indium gallium oxide (amorphous, 2 In per 1 Ga), O atom (bonded to 3 In at 2.05 to 2.15 Å), quenched sample no. 2, free of defects; LAK on r2SCAN geometries (remark: such values missed their lab check; a learned potential made the glass); C_Q(¹⁷O): 4.23 MHz
amorphous oxide with a metal composition of In:Ga:Zn = 2:2:1, O atom (bonded to 2 Ga and 1 Zn at 1.83 to 1.94 Å), quenched sample no. 8, free of defects; r2SCAN (remark: such values missed their lab check; a learned potential made the glass); C_Q(¹⁷O): 5.84 MHz; asymmetry η_Q of the quadrupole coupling tensor: 0.39
amorphous In-Ga-Zn oxide (In:Ga:Zn = 3:1:2), O atom (bonded to 2 In and 1 Ga at 1.82 to 2.12 Å), defect-free, quenched sample 1; r2SCAN with semicore states (remark: such values missed their lab check; a learned potential made the glass); C_Q(¹⁷O): 5.39 MHz
low-density amorphous structure of InGaZnO4 at 5.53 grams per cubic centimetre, O atom (bonded to 1 In and 2 Zn; 3.25 Å from the defect) at interstitial H (charge -1; as a hydroxyl; nearest metals Zn at 2.5 Å, Zn at 2.5 Å, In at 2.6 Å, Ga at 2.7 Å and Ga at 2.9 Å); HSE06 on r2SCAN geometries (remark: such values missed their lab check; a learned potential made the glass; metals trap two of the electrons, and in HSE06 such forms are almost never as stable as charge +1); C_Q(¹⁷O): 3.15 MHz
amorphous In-Ga-Zn oxide (In:Ga:Zn = 1:3:2), O atom (bonded to 1 Ga and 2 Zn; 2.84 Å from the defect) at interstitial H (charge +1; as a hydroxyl; nearest metals Zn at 2.4 Å, Zn at 2.5 Å, In at 2.6 Å, Ga at 2.6 Å and In at 2.7 Å); r2SCAN (remark: such values missed their lab check; a learned potential made the glass); C_Q(¹⁷O): 4.01 MHz; asymmetry η_Q of the quadrupole coupling tensor: 0.55
indium zinc oxide (amorphous, 5 In per 1 Zn), O atom (bonded to 2 In and 1 Zn; 2.72 Å from the defect) at an O vacancy (charge +2; the missing O was bonded to 1 In and 2 Zn; nearest metals In at 2.4 Å, Zn at 2.4 Å, Zn at 2.7 Å, In at 3.6 Å and In at 3.7 Å); r2SCAN (remark: such values missed their lab check; a learned potential made the glass); C_Q(¹⁷O): 4.89 MHz; asymmetry η_Q of the quadrupole coupling tensor: 0.54
indium zinc oxide (amorphous, 1 In per 5 Zn), O atom (bonded to 1 In and 3 Zn; to 1 In and 4 Zn without the defect; 1.92 Å from the defect) at an O vacancy (charge +2; the missing O was bonded to 4 Zn; nearest metals Zn at 1.9 Å, Zn at 2.0 Å, Zn at 2.1 Å, Zn at 2.5 Å and Zn at 2.9 Å); LAK on r2SCAN geometries (remark: such values missed their lab check; a learned potential made the glass; the sign means little, as η is near 1); C_Q(¹⁷O): 1.65 MHz
amorphous In-Ga oxide (In:Ga = 1:1), O atom (bonded to 1 In and 2 Ga; 3.36 Å from the defect) at interstitial H (charge +1; as a hydroxyl; nearest metals In at 2.6 Å, In at 2.7 Å, Ga at 2.8 Å, In at 2.8 Å and Ga at 2.9 Å); HSE06 on r2SCAN geometries (remark: such values missed their lab check; a learned potential made the glass); C_Q(¹⁷O): 6.08 MHz
amorphous oxide with a metal composition of In:Ga:Zn = 1:1:2, O atom (bonded to 1 In and 2 Zn; to 1 In and 3 Zn without the defect; 3.20 Å from the defect) at interstitial H (charge -1; as a hydroxyl; nearest metals Zn at 2.4 Å, Zn at 2.5 Å, Zn at 2.6 Å, In at 2.8 Å and Zn at 3.1 Å); HSE06 on r2SCAN geometries (remark: such values missed their lab check; a learned potential made the glass; it may ionize in a larger cell; metals trap two of the electrons, and in HSE06 such forms are almost never as stable as charge +1); C_Q(¹⁷O): 4.59 MHz
indium gallium oxide (amorphous, 3 In per 1 Ga), O atom (bonded to 4 In; 2.35 Å from the defect) at interstitial H (charge -1; as H on metal; nearest metals In at 1.8 Å, In at 2.0 Å, Ga at 2.8 Å, In at 3.0 Å and Ga at 3.1 Å); HSE06 on r2SCAN geometries (remark: such values missed their lab check; a learned potential made the glass; usually not the lowest form at this charge; the sign means little, as η is near 1); C_Q(¹⁷O): 3.15 MHz
amorphous oxide with a metal composition of In:Ga:Zn = 2:1:1, O atom (bonded to 1 In, 1 Ga and 1 Zn; 3.37 Å from the defect) at interstitial H (charge -1; as a hydroxyl; nearest metals In at 2.6 Å, In at 2.7 Å, Zn at 2.8 Å, Ga at 2.8 Å and Zn at 3.2 Å); HSE06 on r2SCAN geometries (remark: such values missed their lab check; a learned potential made the glass; it may ionize in a larger cell; metals trap two of the electrons, and in HSE06 such forms are almost never as stable as charge +1); C_Q(¹⁷O): 5.07 MHz
amorphous oxide with a metal composition of In:Ga:Zn = 5:1:6, O atom (bonded to 3 In and 1 Zn at 1.99 to 2.28 Å), quenched sample no. 1, free of defects; r2SCAN with semicore states (remark: such values missed their lab check; a learned potential made the glass); C_Q(¹⁷O): 2.53 MHz
amorphous oxide with a metal composition of In:Ga:Zn = 1:3:6, O atom (bonded to 1 In, 1 Ga and 2 Zn; 3.08 Å from the defect) at interstitial H (charge -1; as a hydroxyl; nearest metals Zn at 2.4 Å, Zn at 2.7 Å, In at 2.7 Å, In at 2.7 Å and In at 2.8 Å); LAK on r2SCAN geometries (remark: such values missed their lab check; a learned potential made the glass; metals trap two of the electrons, and in HSE06 such forms are almost never as stable as charge +1; includes a lasting rearrangement of the glass); C_Q(¹⁷O): -2.00 MHz
amorphous oxide with a metal composition of In:Ga:Zn = 1:2:1, O atom (bonded to 2 Ga and 1 Zn at 1.86 to 2.06 Å), quenched sample no. 1, free of defects; HSE06 on r2SCAN geometries (remark: such values missed their lab check; a learned potential made the glass); C_Q(¹⁷O): 3.79 MHz
indium zinc oxide (amorphous, 2 In per 1 Zn), O atom (bonded to 3 In and 1 Zn; 2.75 Å from the defect) at an O vacancy holding one H (charge -1; as H on metal; the missing O was bonded to 3 In and 1 Zn; nearest metals Zn at 1.8 Å, In at 1.8 Å, In at 2.2 Å, Zn at 2.9 Å and In at 3.2 Å); HSE06 on r2SCAN geometries (remark: such values missed their lab check; a learned potential made the glass; it may ionize in a larger cell; metals trap two of the electrons, and in HSE06 such forms are almost never as stable as charge +1); C_Q(¹⁷O): -1.92 MHz
amorphous oxide with a metal composition of In:Ga:Zn = 10:1:1, O atom (bonded to 2 In, 1 Ga and 1 Zn; 3.38 Å from the defect) at interstitial H (charge -1; as H on metal; nearest metals Zn at 1.8 Å, In at 2.0 Å, In at 2.1 Å, Zn at 3.2 Å and In at 3.3 Å); LAK on r2SCAN geometries (remark: such values missed their lab check; a learned potential made the glass; usually not the lowest form at this charge); C_Q(¹⁷O): 2.61 MHz